Calculated properties

Q: What does r2SCAN meta-GGA give for tetragonal Ag$_{2}$ZnInS$_{4}$ (space group I-4)?
A: The interband ε$_{2}$ at 0.5 eV is 12, the interband ε$_{2}$ at 0.75 eV is 6.3, the interband ε$_{2}$ at 1 eV is 4.9, the interband ε$_{2}$ at 1.25 eV is 2.3, the interband ε$_{2}$ at 1.5 eV is 1.1 and the interband ε$_{2}$ at 2 eV is 0.60.

Q: What does r2SCAN meta-GGA give for tetragonal Sc$_{2}$CoRh (space group P4/mmm)?
A: The mean Bader basin volume V$_{Bader}$ of Sc is 10.4 Å^3, the mean Bader basin volume V$_{Bader}$ of Co is 20.1 Å^3 and the mean Bader basin volume V$_{Bader}$ of Rh is 23.2 Å^3.

Q: What does r2SCAN meta-GGA give for orthorhombic Sc$_{6}$Ni$_{5}$Ga (space group Cmmm)?
A: The E$_{f}$ is -0.49 eV/atom.

Task: estimate the r2SCAN+rVV10 result for C13H18N2O6 (space group P-1).
Answer: mean Bader basin volume V$_{Bader}$ of C 8.5 Å^3, mean Bader basin volume V$_{Bader}$ of H 4.7 Å^3, mean Bader basin volume V$_{Bader}$ of O 17.0 Å^3 and mean Bader basin volume V$_{Bader}$ of N 13.8 Å^3

Task: estimate the r2SCAN+rVV10 result for triclinic C$_{2}$H$_{4}$CuN$_{8}$O$_{2}$ (space group P-1).
Answer: spontaneous magnetization 0.073 T

Task: estimate the r2SCAN meta-GGA result for cubic Zr$_{3}$SiSe$_{3}$ (space group I4$_{1}$32).
Answer: calculated energy band gap 0.00 eV

Task: estimate the r2SCAN+rVV10 result for rhombohedral K$_{4}$Y$_{3}$NpSe$_{8}$ (space group R-3m).
Answer: mean Bader basin volume V$_{Bader}$ of K 21.3 Å^3, mean Bader basin volume V$_{Bader}$ of Y 15.4 Å^3, mean Bader basin volume V$_{Bader}$ of Np 22.0 Å^3 and mean Bader basin volume V$_{Bader}$ of Se 38.8 Å^3

Q: What does HSE06 hybrid DFT give for monoclinic Zn$_{2}$InAsO$_{6}$ (space group C2/c)?
A: The calculated energy band gap is 3.23 eV.

Task: estimate the r2SCAN meta-GGA result for Zr4TaC4 (space group I4/m).
Answer: Zr 4d orbital occupancy per atom 2.8, Ta 5d orbital occupancy per atom 3.7, Ta 5d-band center vs. E$_{F}$ (occupied states) -2.83 eV, C 2p orbital occupancy per atom 3.3 and C 2p-band center vs. E$_{F}$ (occupied states) -3.19 eV

Task: estimate the r2SCAN meta-GGA result for YB2C2 (space group P4/mbm).
Answer: interband ε$_{2}$ at 0.5 eV 19, interband ε$_{2}$ at 0.75 eV 13, interband ε$_{2}$ at 1 eV 4.1, interband ε$_{2}$ at 1.25 eV 2.0, interband ε$_{2}$ at 1.5 eV 1.2 and interband ε$_{2}$ at 2 eV 5.0

Task: estimate the r2SCAN+rVV10 result for tetragonal AgMg$_{2}$SnSe$_{4}$ (space group I-42m).
Answer: bulk modulus B 47 GPa

Q: What does r2SCAN+rVV10 give for monoclinic TlSnBrF$_{2}$ (space group P2$_{1}$/m)?
A: The E$_{f}$ is -1.82 eV/atom.

Q: What does r2SCAN meta-GGA give for cubic Zn$_{8}$As$_{5}$P (space group F-43m)?
A: The mean net atomic charge of Zn from Bader analysis is 0.61 e, the mean net atomic charge of As from Bader analysis is -0.80 e and the mean net atomic charge of P from Bader analysis is -0.83 e.

Q: What does r2SCAN+U give for monoclinic LiTl$_{2}$Cr$_{3}$F$_{12}$ (space group C2)?
A: The mean atomic volume is 14.8 Å³/atom.

Task: estimate the r2SCAN meta-GGA result for LaPd3Sn2 (space group C2/m).
Answer: Sn 5s orbital occupancy per atom 1.4, Sn 5s-band center vs. E$_{F}$ (occupied states) -7.73 eV, Sn 5p orbital occupancy per atom 2.7 and Sn 5p-band center vs. E$_{F}$ (occupied states) -2.94 eV

Task: estimate the r2SCAN meta-GGA result for hexagonal LaRh$_{3}$Pd$_{2}$ (space group P6/mmm).
Answer: volume-normalized absorption cross section of a small nanosphere in water (400–700 nm) 15 μm²/μm³ and volume-normalized absorption cross section of a small nanosphere in water (700–1350 nm) 3.8 μm²/μm³

Q: What does r2SCAN meta-GGA give for orthorhombic Y$_{5}$Sn$_{2}$Si$_{2}$ (space group Cmce)?
A: The L* value is 71, the CIELAB a* (+ red, − green) is 1, the CIE b* is 4 and the chroma (C*$_{ab}$) is 4.

Q: What does r2SCAN meta-GGA give for monoclinic RbH2PO4 (space group P21/c)?
A: The V$_{zz}$(Rb) is -1.51 ×10²¹ V/m², the quadrupole asymmetry parameter for rubidium is 0.17, the magnitude of e²qQ/h at the Rb site is 4.87 MHz, the highest pure quadrupole resonance frequency of rubidium is 2.45 MHz, the V$_{zz}$(P) is -2.37 ×10²¹ V/m² and the quadrupole asymmetry parameter for phosphorus is 0.91.

Task: estimate the r2SCAN + spin-orbit coupling result for Li6Br5Cl (space group C2/m).
Answer: valence-band spin splitting Δ$_{v}$ 0.00 meV, valence-band spin-splitting coefficient α 0.00 eV Å, spin splitting of the conduction band 0.00 meV and conduction-band spin-splitting coefficient α 0.00 eV Å

Q: What does r2SCAN meta-GGA give for Tutton salt Tl$_{2}$Zn(SeO$_{4}$)$_{2}$·6H$_{2}$O?
A: The dE_g/dP is -124 meV/GPa, the calculated hydrostatic deformation potential of the gap (dE_g/dlnV) is 3.25 eV, the calculated derivative of the smallest direct gap with respect to ln V is 3.25 eV and the bulk modulus (K) is 26.3 GPa.

Task: estimate the r2SCAN meta-GGA result for hexagonal Ti$_{4}$AuSbN$_{2}$ (space group P-6m2).
Answer: E$_{f}$ -1.14 eV/atom

Task: estimate the r2SCAN meta-GGA result for AgBaMgZn2 (space group #44).
Answer: bulk modulus B 41 GPa

Task: estimate the r2SCAN+rVV10 shifted to the HSE06 gap result for rhombohedral Na$_{2}$AgAcCl$_{6}$ (space group R3).
Answer: index of refraction at 589 nm for light polarized perpendicular to the c-axis 1.74 and refractive index n in the crystallographic c direction at λ = 589 nm 1.73

Q: What does r2SCAN+rVV10 give for tetragonal Fr$_{4}$TlSbCl$_{12}$ (space group P4/mmm)?
A: The Cl 3p orbital occupancy per atom is 5.5 and the Cl 3p-band center vs. VBM (occupied states) is -1.72 eV.